Computed values

Compound & Symmetry & Case & Functional & V/N [Å³/atom] \\
\hline
V5Zn & Cmmm & - & HSE06 & 13.2 \\
HfNb2 & P-6m2, no. 187 & - & PBEsol & 18.8 \\
Mg2CdZnSe4 & P-4m2, no. 115 & - & PBEsol & 25.6 \\
CsAuF6 & R-3m, no. 166 & - & PBEsol & 18.8 \\
LaGaSe2 & Pmn2_1, no. 31 & - & PET-OMat-S (machine-learned potential) & 25.3 \\
CoIr3Sb4Te4 & R3, no. 146 & - & r²SCAN & 21.9 \\
WPt5 & P-62m & at 6 GPa & HSE06 & 14.8 \\
NiZnGa & Pmmm, no. 47 & - & PBEsol & 14.6 \\
NiPt5Fe2 & I4/mmm & - & HISS & 14.4 \\
quaternary Heusler MnCoNiSn & F-43m, no. 216 & - & HISS & 14.2 \\
Au2ZnSnSe3S & Cm & - & PET-MAD-S 1.6 (machine-learned potential) & 25.0 \\
K2YCoO4 & Pm, no. 6 & - & r²SCAN & 15.1 \\